First-principles data

r2SCAN gives the Th-Mg-Ir compound ThMgIr₄ in F4̄3m a ΔE_f of -0.63 eV atom⁻¹.

r2SCAN gives Pt2Ga in Pmma an avg. Bader charge (Pt) of -0.48 e and an avg. Bader charge (Ga) of 0.95 e.

r²SCAN+rVV10 gives SrCaBi3 in Pnna a plasma energy of 2.74 eV, a root-mean-square Fermi velocity of 6.16 ×10⁵ m/s, a product of resistivity and mean free path of 42.6 ×10⁻¹⁶ Ω m², a minimum plasma energy ħω_p of 1.75 eV, a maximum Drude plasma frequency of 3.26 eV and a product of resistivity and electron mean free path along the most favourable axis of 31.0 ×10⁻¹⁶ Ω m².

r2SCAN predicts that strontium cobalt germanide (Sr₃Co₄Ge₄) in I4̄3m has a calculated energy gap of 0.00 eV.